Simulation summary

InAl3 [#47], (110) surface plane, 4.8 Å thick layer by LDA → work function Φ 4.3 eV
NbWTeS3, 2D slab by PBE (remark: doubtful) → work function Φ 5.7 eV
CoPdAs [#62], (001) surface plane, 10.4 Å thick layer by PBEsol → work function Φ 4.7 eV
orthorhombic nickel germanide [#62], (010) surface plane, 3.5 Å thick layer by LDA → work function Φ 5.1 eV
CdSe (cadmium selenide), (110)-oriented slab, around 8 angstroms thick, outermost selenium swapped out for tellurium by PBE+SOC → work function Φ 4.5 eV
AgAl3 [#13], (110) surface plane, 14.3 Å thick layer by r²SCAN → work function Φ 4.3 eV
PtSn2, (111)-oriented slab, with a thickness of about 11 Å by WC → work function Φ 4.2 eV
Cu, (001) film, about 14 Å thick by r2SCAN+rVV10 → work function Φ 4.6 eV